Computed values

formula, space group, system, method, density of states within about 0.2 eV of the Fermi level [states/eV per atom], energy relative to the unstrained cell [meV/atom], "mean in-plane stress, positive in tension [GPa]"
VSn, P6/mmm, -1% biaxial strain in the (10-10) plane, GGA-PBEsol, 0.804, 3.028, -2.491